{"formula": "amorphous InGaZnO4 of low density (5.24 g/cm³)", "case": "Ga atom (bonded to 5 O; 3.05 Å from the defect) at interstitial H (charge -1; as a hydroxyl; nearest metals Ga at 2.4 Å, Zn at 2.8 Å, In at 2.9 Å, Ga at 3.0 Å and Ga at 3.2 Å)", "xc": "r²SCAN", "remark": "such values missed their lab check; a learned potential made the glass; it may ionize in a larger cell; metals trap two of the electrons, and in HSE06 such forms are almost never as stable as charge +1; includes a lasting rearrangement of the glass; the sign means little, as η is near 1", "⁷¹Ga C_Q [MHz]": -15.2, "electric field gradient asymmetry parameter": 1}